Formula	Space group	System	Functional	Remark	Result	observed
V4C2SSe	P-6m2	on the lattice of Ti4C2SSe	vdW-DF2	-	mean density of states in a window of roughly ±0.2 eV centred on E_F 0.891 states/eV per atom	-
ZrAgAu4	F-43m	on the lattice of ZrAgCu4	DFT (r2SCAN)	-	mean density of states in a window of roughly ±0.2 eV centred on E_F 0.352 states/eV per atom	-
BaSrTe2	R-3m	-1.5% uniaxial strain along [11-20]	hybrid DFT (HSE06)	-	calculated VBM–CBM gap 2.31 eV	-
NbWMo4	P3m1	-	HISS	-	average volume per atom 15.7 A^3/atom	-
RhInTe₂	#166	-	DFT (PBEsol)	-	heat of formation -0.16 eV atom⁻¹	-
PtPdV₄	#10	-	vdW-DF2	-	mean density of states in a window of roughly ±0.4 eV centred on E_F 1.177 states/eV per atom	-
1T-HfS2	P-3m1	+2.4% shear strain between [1-100] and [11-20]	DFT-LDA	-	calculated VBM–CBM gap 0.85 eV	HfS2 (P-3m1): band gap 1.96 eV (n-type)
AlLaLi₂O₄	#121	+1.6% biaxial strain in the (110) plane	DFT (r2SCAN)	-	ε_s 14.1	-
SnOsTaLi	#216	-	PET-OMat-S (machine-learned potential)	without LO-TO splitting	highest Γ-point phonon frequency 396 cm⁻¹	-
NiRh2	I4/mmm	-	DFT (PBEsol)	-	lowest optical-branch frequency at the BZ center (negative for an imaginary mode) 159.5 cm⁻¹; basal-plane resistivity due to electron-phonon scattering at room temperature 8.258 uOhm cm; ρ_ph(300 K) along c 7.915 uOhm cm; electron-phonon coupling constant λ 0.398; electronic mean free path at room temperature 5.165 nm	-
MoS₃	#130	-	rev-vdW-DF2	-	average volume per atom 24.1 A^3/atom	-
In₂Ag₂STe₃	#5	at 1.5 GPa	DFT (PBEsol)	-	average volume per atom 29.5 A^3/atom	-
Ge5Sb3	Pm-3m	-	MS0	-	heat of formation 0.18 eV atom⁻¹	-
LaCaBa₂Sb₂	#115	-	DFT (PBEsol)	-	calculated VBM–CBM gap 0.00 eV	-
ZnBeS₂	#160	-1.6% biaxial strain in the (0001) plane	DFT (r2SCAN)	-	ε_zz (z normal to the (0001) plane) 0.833 %	-
SbScSe2Te	Cm	-	HSE06+D3(BJ)	-	average volume per atom 26.1 A^3/atom	-
Ga₃In₂P₃As₂	#160	+1.5% biaxial strain in the (11-20) plane, other dimensions held	MACE-MPA-0+D3(BJ) (machine-learned potential)	-	strain energy per atom 5.421 meV per atom; direction-averaged in-plane stress σ_ip (positive for tension) 2.381 GPa	-
MgSn₄S₅	#166	on the lattice of Pb4MgS5	TPSS	-	mean density of states in a window of roughly ±0.2 eV centred on E_F 0.024 states/eV per atom	-
CaSn2Te3	P-3m1	-	hybrid DFT (HSE06)	without LO-TO splitting	highest Γ-point phonon frequency 186 cm⁻¹	-
In₃AuNi₂	#65	-	DFT (PBEsol)	-	average volume per atom 18.4 A^3/atom	-
RbLi5Bi2	P3m1	-	SG4	without LO-TO splitting	highest Γ-point phonon frequency 426 cm⁻¹	-
Mo₃S₃Se₂Te	#8	+1.5% biaxial strain in the (001) plane, other dimensions held	HSE06+D3(BJ)	-	calculated VBM–CBM gap 1.10 eV	-
Ga₃Mg₆Si₂Ge	#5	-	DFT (r2SCAN)	-	minimum first-shell distance around Mg 2.696 Å; maximum distance from Mg to its first-shell neighbors 2.949 Å	-
Ga₈Sb₃As₅	#119	-	DFT (PBEsol)	-	average lattice thermal conductivity at room temperature 18.78 W m-1 K-1; in-plane (⊥ c) lattice thermal conductivity at room temperature 18.62 W m-1 K-1; lattice thermal conductivity in the c direction at room temperature 19.10 W m-1 K-1; average κ_L at room temperature (isotopically pure) 19.06 W m-1 K-1	-
RuPbTeO₆	#149	+2% biaxial strain in the (0001) plane	SevenNet-0 (machine-learned potential)	-	strain energy per atom 5.904 meV per atom; direction-averaged in-plane stress σ_ip (positive for tension) 3.279 GPa	-
Sr₄Br₇Cl	#6	-	DFT (r2SCAN)	-	average volume per atom 34.7 A^3/atom	-
SnSrNa₂S₄	#121	-	HSEsol	-	calculated minimum vertical band gap 3.448 eV	SnSrNa2S4 (trigonal, R3c): band gap 3.12 eV
RhHf₂	#140	-	hybrid DFT (HSE06)	-	mean density of states in a window of roughly ±0.2 eV centred on E_F 0.883 states/eV per atom	-
MgPb₃S₂Se₂	#160	-	DFT-LDA	doubtful: the gap is so narrow that the bands may be inverted	m_e* 0.24 m_0	-
MgGeAs2	Pna21	-	DFT-LDA	-	average volume per atom 24.2 A^3/atom	-
NaLi3Sr2S4	Cm	-	DFT (r2SCAN)	-	hole effective mass m_h* harmonically averaged over directions 0.774 m_0	-
D022 Al₃Ta	#139	+2% biaxial strain in the (001) plane, other dimensions held	DFT (PBEsol)	-	lowest optical-branch frequency at the BZ center (negative for an imaginary mode) 156.1 cm⁻¹	-